First-principles data

Calculations on TiNi3 (Pmmn) with GGA-PBEsol yield a lowest optical phonon at the zone centre (negative if imaginary) of 135.9 cm⁻¹.
With PET-OMat-S (machine-learned potential), we obtain for NiFe2TiO6 (R3) a lowest optical phonon at the zone centre (negative if imaginary) of 172.8 cm⁻¹.
With PET-MAD-S 1.6+D3(BJ) (machine-learned potential), we obtain for Ag1 Au1 I4 (C2/m) a lowest optical phonon at the zone centre (negative if imaginary) of 34.35 cm⁻¹.
With HSE, we obtain for Ir1 Ta1 (Cmcm) a lowest optical phonon at the zone centre (negative if imaginary) of 116.8 cm⁻¹.
With PET-OMat-S (machine-learned potential), we obtain for Hg1 Ti2 Zr2 (Cmmm) a lowest optical phonon at the zone centre (negative if imaginary) of 58.64 cm⁻¹.
Calculations on Ag1 I5 Rb4 (Immm) with GGA-PBEsol yield a lowest optical phonon at the zone centre (negative if imaginary) of -60.46 cm⁻¹.
Calculations on Pd2In (C2/m) with PET-OMat-S (machine-learned potential) yield a lowest optical phonon at the zone centre (negative if imaginary) of 79.84 cm⁻¹.
Calculations on Au1 Sb1 Sn1 (P2₁3) with PET-MAD-S 1.6 (machine-learned potential) yield a lowest optical phonon at the zone centre (negative if imaginary) of 46.80 cm⁻¹.
With GGA-PBEsol, we obtain for O6 Pd1 Sb2 Sr1 (R3) a lowest optical phonon at the zone centre (negative if imaginary) of 90.50 cm⁻¹.
With MACE-MPA-0 (machine-learned potential), we obtain for K1 O8 P3 (C2/m) a lowest optical phonon at the zone centre (negative if imaginary) of -46.12 cm⁻¹.
With GGA-PBEsol, we obtain for PuMg2 (Fd-3m) a lowest optical phonon at the zone centre (negative if imaginary) of 58.29 cm⁻¹.
Calculations on Ag2 Ga3 Zn3 (R32) with GGA-PBEsol yield a lowest optical phonon at the zone centre (negative if imaginary) of 55.99 cm⁻¹.
With MACE-MPA-0 (machine-learned potential), we obtain for La2 S1 Sb2 Sc4 (Cm) a lowest optical phonon at the zone centre (negative if imaginary) of 57.91 cm⁻¹.
Calculations on Ir1 Li2 Mg1 (F4̄3m) with PET-MAD-S 1.6 (machine-learned potential) yield a lowest optical phonon at the zone centre (negative if imaginary) of 199.5 cm⁻¹.
Calculations on As1 Mg2 N3 (Cmc2₁) with PET-OMat-S (machine-learned potential) yield a lowest optical phonon at the zone centre (negative if imaginary) of 176.8 cm⁻¹.
With SevenNet-l3i5 (machine-learned potential), we obtain for FeVO4 (C2/m) (remark: not the ground state) a lowest optical phonon at the zone centre (negative if imaginary) of -82.10 cm⁻¹.
Calculations on Hf2 K1 La1 O6 (Amm2) with MACE-MPA-0 (machine-learned potential) yield a lowest optical phonon at the zone centre (negative if imaginary) of -30.81 cm⁻¹.
Calculations on BaLiSi (P63/mmc) with r²SCAN (remark: doubtful: it relaxed to a cell whose proportions differ from the given one's by over 8%) yield a lowest optical phonon at the zone centre (negative if imaginary) of 61.28 cm⁻¹.
With MACE-MPA-0 (machine-learned potential), we obtain for Fe4 Ga1 Pt4 (I4/mmm) a lowest optical phonon at the zone centre (negative if imaginary) of 87.24 cm⁻¹.
Calculations on Sb1 Ta8 (I4/mmm) with GGA-PBEsol yield a lowest optical phonon at the zone centre (negative if imaginary) of 52.27 cm⁻¹.
Calculations on Ag1 Au2 In1 Sn2 (P4̄m2) with GGA-PBEsol yield a lowest optical phonon at the zone centre (negative if imaginary) of 37.76 cm⁻¹.
Calculations on Al2 Ni1 Pt1 (I4̄m2) with SevenNet-0 (machine-learned potential) yield a lowest optical phonon at the zone centre (negative if imaginary) of 97.98 cm⁻¹.
With SevenNet-l3i5 (machine-learned potential), we obtain for Ba1 Hf2 O6 Sr1 (I4̄2m) a lowest optical phonon at the zone centre (negative if imaginary) of -40.58 cm⁻¹.
Calculations on Cs3KAg2P2 (Pm) with GGA-PBEsol yield a lowest optical phonon at the zone centre (negative if imaginary) of 43.81 cm⁻¹.
With GGA-PBEsol, we obtain for Fe3 In1 Pt4 (Pmmm) a lowest optical phonon at the zone centre (negative if imaginary) of 65.66 cm⁻¹.
With PET-OMat-S (machine-learned potential), we obtain for Co3Zn (R-3m) a lowest optical phonon at the zone centre (negative if imaginary) of 89.00 cm⁻¹.
With HSE, we obtain for Lu3 O1 (P6₃22) a lowest optical phonon at the zone centre (negative if imaginary) of 68.95 cm⁻¹.
Calculations on Co2 Pd1 Pt1 (Pmmm) with EAM (force field) yield a lowest optical phonon at the zone centre (negative if imaginary) of 87.41 cm⁻¹.
With SevenNet-0 (machine-learned potential), we obtain for YTaO4 (P-4m2) a lowest optical phonon at the zone centre (negative if imaginary) of -133.0 cm⁻¹.
With MACE-MPA-0 (machine-learned potential), we obtain for Au1 Cu3 Dy1 In1 (R3m) a lowest optical phonon at the zone centre (negative if imaginary) of 64.07 cm⁻¹.
With MACE-MPA-0 (machine-learned potential), we obtain for Ag4 Cd1 Sc5 (P4/mmm) a lowest optical phonon at the zone centre (negative if imaginary) of 48.80 cm⁻¹.
Calculations on C₁₀H₂₀N₆NiO₈S₂ (P1̄) (at a pressure of 1 GPa) with r2SCAN+D3(BJ) yield a lowest optical phonon at the zone centre (negative if imaginary) of 73.24 cm⁻¹.